First-principles data

r2SCAN+rVV10 gives elpasolite (K2NaAlF6) a magnetic moment of 0.00 μB/atom. r2SCAN+rVV10 gives stannite-type Cu2ZnSiTe4 a magnetic moment of 0.00 μB/atom. r2SCAN+D4 predicts that Y2GeTe7 (Cmm2) has a magnetic moment of 0.00 μB/atom. r2SCAN+D4 gives Bi2Sb2SI2 (C2/m) a magnetic moment of 0.00 μB/atom. r2SCAN+rVV10 predicts that orthorhombic HgZn(AsO4)(OH) (Pnma) has a magnetic moment of 0.00 μB/atom. r2SCAN+U predicts that rhombohedral HgNiF6 (R-3m) has a magnetic moment of 0.00 μB/atom. r2SCAN+rVV10 predicts that cubic Ba4Bi3 (I-43d) has a magnetic moment of 0.00 μB/atom. DFT (r2SCAN) predicts that monoclinic Hf3SiO8 (Cm) has a magnetic moment of 0.00 μB/atom. hybrid DFT (HSE06) gives monoclinic CuAsTe2 (Cm) a magnetic moment of 0.00 μB/atom. r2SCAN+rVV10 gives trigonal HgIn2Se2 (P-3m1) a magnetic moment of 0.00 μB/atom. r2SCAN+D4 gives orthorhombic LuSBr (Pbcn) a magnetic moment of 0.00 μB/atom. r2SCAN+rVV10 predicts that Ca5Sb2O2 (P4/mmm) has a magnetic moment of 0.00 μB/atom. r2SCAN+D4 predicts that orthorhombic ScOI (Pmmn) has a magnetic moment of 0.00 μB/atom. DFT (r2SCAN) predicts that D8m Mo5Si3 has a magnetic moment of 0.00 μB/atom. r2SCAN+rVV10 gives orthorhombic ScNiAs (Pnma) a magnetic moment of 0.00 μB/atom. r2SCAN+rVV10 predicts that rhombohedral Li4AgCl5 (R-3m) has a magnetic moment of 0.00 μB/atom. DFT-PBEsol gives hexagonal CaLaHg4 (P6/mmm) a magnetic moment of 0.00 μB/atom. DFT (r2SCAN) gives tetragonal Sr2NiH6 (I4/mmm) a magnetic moment of 0.00 μB/atom. DFT (r2SCAN) gives tetragonal ThSiS (P4/nmm) a magnetic moment of 0.00 μB/atom. r2SCAN+rVV10 gives orthorhombic Ag3PO4 (Pmn21) a magnetic moment of 0.00 μB/atom. DFT (r2SCAN) gives δ-Mg(BH4)2 a magnetic moment of 0.00 μB/atom. DFT (r2SCAN) gives monoclinic AgAuF4 (C2/m) a magnetic moment of 0.00 μB/atom. DFT (r2SCAN) predicts that LuCuSi (P63mc) has a magnetic moment of 0.00 μB/atom. r2SCAN+rVV10 gives orthorhombic Mn2SnS4 (Cmmm) a magnetic moment of 0.00 μB/atom. DFT (r2SCAN) gives LiCuZrS3 (Cmcm) a magnetic moment of 0.00 μB/atom. DFT (r2SCAN) gives monoclinic GeNbS4 (Pm) a magnetic moment of 0.00 μB/atom. r2SCAN+D4 gives monoclinic AuSCl (P21/c) a magnetic moment of 0.00 μB/atom. DFT (r2SCAN) predicts that orthorhombic KSrSb (Pnma) has a magnetic moment of 0.00 μB/atom. r2SCAN+rVV10 predicts that HgICl (Cmc21) has a magnetic moment of 0.00 μB/atom. r2SCAN+rVV10 predicts that rhombohedral BaC2 (R-3m) has a magnetic moment of 0.00 μB/atom. r2SCAN+D4 predicts that orthorhombic HgI3 (Pmmn) has a magnetic moment of 0.00 μB/atom. DFT (r2SCAN) gives rhombohedral CsLaS2 (R-3m) a magnetic moment of 0.00 μB/atom.